Computed values

HfC (111) (Fm-3m), Hf atom 1.21 Å beneath the outermost atom on one side of a stepped slab, thickness 16.1 Å, in-plane cell 6.56 Å × 6.56 Å, cell angle 60° by r2SCAN (remark: r2SCAN probably overstates the clean faces' magnetism; may depend on the slab's thickness) => partial charge from Bader analysis 1.38 e, shortest hafnium-carbon distance 2.187 Å, local magnetic moment 0.38 Bohr magnetons